{"compound": "ZnZrF6", "space_group": "R-3", "method": "DFT-r2SCAN", "bulk modulus [GPa]": 13}